Computed values

- Ge1 P2 Zr4 [Cmcm]: r²SCAN shortest Zr–P distance 2.52 angstrom, shortest Zr–Ge distance 2.70 angstrom
- Ca4 Pd1 Zn1 [P4/mmm]: r²SCAN shortest Ca–Pd distance 3.07 angstrom, shortest Ca–Zn distance 3.13 angstrom
- Ti2Fe [I4/mmm]: r²SCAN shortest Ti–Fe distance 2.57 angstrom
- Br6 Ce1 Na2 [P-31c]: r²SCAN+rVV10 shortest Ce–Br distance 2.79 angstrom, shortest Na–Br distance 2.94 angstrom
- Cr1 F6 K1 Na2 [P21/c]: r²SCAN+U shortest Cr–F distance 1.90 angstrom, shortest Na–F distance 2.25 angstrom, shortest K–F distance 2.44 angstrom
- HfZrIr2 [Cmcm]: r²SCAN shortest Hf–Ir distance 2.68 angstrom, shortest Zr–Ir distance 2.70 angstrom
- Ca8Pd2Ag [Cm]: r²SCAN shortest Ca–Pd distance 2.95 angstrom, shortest Ca–Ag distance 3.17 angstrom
- F12 K1 Pd3 Rb4 [Im-3m]: r²SCAN shortest Pd–F distance 1.99 angstrom, shortest K–F distance 2.39 angstrom, shortest Rb–F distance 3.09 angstrom
- Br3 Ir1 La3 [I4132]: r²SCAN+rVV10 shortest La–Ir distance 2.86 angstrom, shortest La–Br distance 3.16 angstrom
- B1 Co2 La1 P1 [I4mm]: r²SCAN shortest Co–B distance 1.99 angstrom, shortest Co–P distance 2.19 angstrom, shortest La–P distance 3.05 angstrom
- C2 Ge1 Ti4 Zn1 [P-6m2]: r²SCAN shortest Ti–C distance 2.10 angstrom, shortest Ti–Ge distance 2.74 angstrom, shortest Ti–Zn distance 2.85 angstrom
- Ac1 O5 Sb1 Zn1 [C2/c]: r²SCAN shortest Zn–O distance 1.94 angstrom, shortest Sb–O distance 1.96 angstrom, shortest Ac–O distance 2.56 angstrom
- Al1 In1 Sn1 [F-43m]: r²SCAN shortest Al–Sn distance 2.93 angstrom, shortest In–Al distance 2.93 angstrom
- BaCa2Y [P4/mmm]: r²SCAN shortest Ca–Y distance 3.65 angstrom, shortest Ba–Ca distance 4.14 angstrom
- Rb2NaGaI4 [P2/m]: r²SCAN+rVV10 shortest Na–I distance 3.27 angstrom, shortest Ga–I distance 3.32 angstrom, shortest Rb–I distance 3.58 angstrom
- Pt2 Sr2 Zn3 [C2/m]: r²SCAN shortest Pt–Zn distance 2.58 angstrom, shortest Sr–Pt distance 3.07 angstrom
- Y3NbPt12 [P4/mmm]: r²SCAN shortest Nb–Pt distance 2.76 angstrom, distance between nearest platinum atoms 2.76 angstrom, shortest Y–Pt distance 2.86 angstrom
- Pb2MnSnBr8 [P2/m]: r²SCAN+U+rVV10 shortest Mn–Br distance 2.70 angstrom, shortest Sn–Br distance 2.94 angstrom, shortest Pb–Br distance 3.00 angstrom
- Sc6PTe5 [C2/m]: r²SCAN shortest Sc–P distance 2.53 angstrom, shortest Sc–Te distance 2.92 angstrom
- Cs2NaPbBr5 [Cmc21]: r²SCAN+rVV10 shortest Na–Br distance 2.75 angstrom, shortest Pb–Br distance 2.98 angstrom, shortest Cs–Br distance 3.47 angstrom
- Na4ZnFeO6 [C2]: r²SCAN+U shortest Fe–O distance 1.84 angstrom, shortest Zn–O distance 2.03 angstrom, shortest Na–O distance 2.22 angstrom
- Al2 Bi1 Ga1 O6 [C2/c]: r²SCAN shortest Al–O distance 1.80 angstrom, shortest Ga–O distance 1.81 angstrom, shortest Bi–O distance 2.37 angstrom
- Ti4Nb2C3As3 [C2/c]: r²SCAN shortest Ti–C distance 2.16 angstrom, shortest Nb–C distance 2.19 angstrom, shortest Ti–As distance 2.59 angstrom
- TiTaSi2P2 [P4mm]: r²SCAN distance between nearest silicon atoms 2.41 angstrom, shortest Ti–P distance 2.57 angstrom, shortest Ta–P distance 2.61 angstrom